compound & case & functional & remark & result \\
\hline
TiO2 (anatase, 16 f.u.) with Ti partially replaced by 1 Zn and 2 Ta & lowest-energy config. found, stress = 0, SG P-4m2, ideal anatase axes, a ≤ b & PBEsol on r2SCAN+rVV10 geometries & not checked against measurements & average BEC of Ti along a 6.54 e; average Born effective charge of Ti along the b axis 6.54 e; mean cc component of the Born effective charge tensor of Ti 5.49 e; average BEC of Zn along a 2.65 e; average Born effective charge of Zn along the b axis 2.65 e; mean cc component of the Born effective charge tensor of Zn 2.86 e \\
Ca-site-substituted CaTiO3 in the perovskite structure (6 Pb per 8 f.u.) & Pmm2 structure, single quasi-random cell, no applied stress, pseudo-cubic axes a, b, c from shortest to longest & PBEsol on r2SCAN+rVV10 geometries & not checked against measurements; functionals give different forms of the perovskite cell & average BEC of Ti along a 6.01 e; average Born effective charge of Ti along the b axis 6.03 e; mean cc component of the Born effective charge tensor of Ti 4.83 e; average BEC of O along a -3.11 e; average Born effective charge of O along the b axis -3.15 e; mean cc component of the Born effective charge tensor of O -2.68 e \\
perovskite-phase BaTiO3 with La occupying 1 of the Ba sites and N occupying 1 of the O sites in 8 formula units & most favorable arrangement found, cell and ions relaxed, space group Cm (No. 8), referred to pseudo-cubic axes a ≤ b ≤ c & PBEsol on r2SCAN+rVV10 geometries & not checked against measurements & average BEC of Ti along a 6.47 e; average Born effective charge of Ti along the b axis 6.47 e; mean cc component of the Born effective charge tensor of Ti 6.07 e; average BEC of O along a -3.17 e; average Born effective charge of O along the b axis -3.17 e; mean cc component of the Born effective charge tensor of O -2.89 e \\
Sr-doped rutile TiO2 with 1 Sr replacing Ti and 1 O vacancy per 12 formula units & energetically most favorable arrangement found, stress-free (P1), referred to the ideal rutile cell with a ≤ b & PBEsol on r2SCAN+rVV10 geometries & not checked against measurements; the rutile cell is probably only metastable; the rutile cell is partly reconstructed; the rutile cell can't hold a distortion that may lower it & average BEC of Ti along a 5.41 e; average Born effective charge of Ti along the b axis 5.65 e; mean cc component of the Born effective charge tensor of Ti 6.00 e; average BEC of Sr along a 2.81 e; average Born effective charge of Sr along the b axis 2.73 e; mean cc component of the Born effective charge tensor of Sr 3.11 e \\
Ruddlesden-Popper-type Sr5Ti4O13 with calcium substituting for 1 of the strontium atoms in 2 formula units & unstressed, P1 symmetry, parent RP cell axes ordered a ≤ b & PBEsol on r2SCAN+rVV10 geometries & not checked against measurements & average BEC of Ti along a 7.14 e; average Born effective charge of Ti along the b axis 7.11 e; mean cc component of the Born effective charge tensor of Ti 6.40 e; average BEC of O along a -3.15 e; average Born effective charge of O along the b axis -3.14 e; mean cc component of the Born effective charge tensor of O -2.99 e \\
perovskite-phase CaTiO3 with Na occupying 2 of the Ca sites and Nb occupying 2 of the Ti sites in 8 formula units & stress-free P1 structure, one SQS configuration, axes of the pseudocubic cell with a ≤ b ≤ c & PBEsol on r2SCAN+rVV10 geometries & not checked against measurements & average BEC of Ti along a 6.95 e; average Born effective charge of Ti along the b axis 6.83 e; mean cc component of the Born effective charge tensor of Ti 6.41 e; average BEC of Nb along a 7.78 e; average Born effective charge of Nb along the b axis 7.71 e; mean cc component of the Born effective charge tensor of Nb 7.69 e \\
rutile TiO2 with 1 In for Ti and 1 Ta for Ti in 16 formula units & lowest arrangement found, stress-free, space group Cm, the ideal rutile cell's axes a ≤ b & PBEsol on r2SCAN+rVV10 geometries & not checked against measurements; the rutile cell can't hold a distortion that may lower it & average BEC of Ti along a 6.12 e; average Born effective charge of Ti along the b axis 6.12 e; mean cc component of the Born effective charge tensor of Ti 7.46 e; average BEC of In along a 3.91 e; average Born effective charge of In along the b axis 3.91 e; mean cc component of the Born effective charge tensor of In 4.04 e \\